Calculated properties

Within r²SCAN, Ca6Sn2ON in Fm-3m is found to have a n(Sn 5s) per atom summed over filled states of 1.7, an occupied Sn 5s band center relative to the Fermi level of -6.45 eV, a n(Sn 5p) per atom summed over filled states of 4.3, an occupied Sn 5p band center relative to the Fermi level of -0.88 eV, a n(O 2p) per atom summed over filled states of 5.4 and an occupied O 2p band center relative to the Fermi level of -3.75 eV.
Within r²SCAN, CdAgNaF4 in Imma, #74 is found to have a r²SCAN energy gap without spin-orbit interaction of 2.07 eV.
Au5Ag4Pd2 in C2/m, #12 was studied in r²SCAN, where its Pd 4d PDOS at E_F (states/eV/Pd atom) equals 0.40, its Ag 4d PDOS at E_F (states/eV/Ag atom) equals 0.038 and its Au 5d PDOS at E_F (states/eV/Au atom) equals 0.085.
Within r²SCAN, Ga7CuLa2 in P4mm, #99 is found to have a hyperbolic spectral bandwidth Δ(ħω) of 0.00 eV and an interband ε_2 averaged over 800–2500 nm of 47.
Within r²SCAN, ThCa2Li4As4 in Immm, #71 is found to have a density-of-states mass of conduction electrons of 0.80 m_e, an effective DOS N_c (T = 300 K) of 1.8e+19 cm^-3, an energy offset of the second conduction band from the first of 1.16 eV, a m_h of 0.41 m_e, a hole density-of-states effective mass of 0.85 m_e and an effective density of states in the valence band at 300 K of 2e+19 cm^-3.
Within r²SCAN, Sc4Mg3Ni in P4/mmm is found to have a Sc 3d PDOS at E_F (states/eV/Sc atom) of 1.07 and a Ni 3d PDOS at E_F (states/eV/Ni atom) of 0.61.
MgZr3Ir4 in R-3m was studied in r²SCAN, where its n(Zr 4d) per atom summed over filled states equals 3.0, its occupied Zr 4d band center relative to the Fermi level equals -3.69 eV, its n(Ir 5d) per atom summed over filled states equals 8.1 and its occupied Ir 5d band center relative to the Fermi level equals -3.43 eV.
BaAu2Te2 in Pnma was studied in r2SCAN+rVV10, where its density-of-states mass of conduction electrons equals 0.22 m_e, its effective DOS N_c (T = 300 K) equals 2.6e+18 cm^-3, its energy offset of the second conduction band from the first equals 0.09 eV, its m_h equals 0.52 m_e, its hole density-of-states effective mass equals 0.91 m_e and its effective density of states in the valence band at 300 K equals 2.2e+19 cm^-3.
Within r²SCAN, Ga3Cu5 in Cmmm, #65 is found to have a ΔH_f of -0.06 eV atom⁻¹.
Within r2SCAN+rVV10, C6H3Li2N3O7 in P21, #4 is found to have a nearest-neighbour C–H distance of 1.08 Å, a nearest-neighbour O–H distance of 1.13 Å, a nearest-neighbour C–O distance of 1.23 Å, a nearest-neighbour O–N distance of 1.24 Å, a nearest-neighbour C–N distance of 1.32 Å and a nearest-neighbour Li–O distance of 1.96 Å.
TmSr2SbO6 in P21/c, #14 was studied in r²SCAN, where its average partial charge on strontium by Bader partitioning equals 1.62 e, its average partial charge on thulium by Bader partitioning equals 2.18 e, its average partial charge on antimony by Bader partitioning equals 3.06 e and its average partial charge on oxygen by Bader partitioning equals -1.41 e.
TiMnLaSrO6 in P1, #1 was studied in r2SCAN+U, where its band gap pressure coefficient equals -23.3 meV/GPa, its calculated slope of E_g versus the natural logarithm of volume equals 3.78 eV, its calculated hydrostatic deformation potential of the lowest direct gap (dE/d ln V) equals 3.65 eV, its logarithmic volume derivative of the magnetic moment equals 0.27 and its bulk modulus of elasticity equals 162 GPa.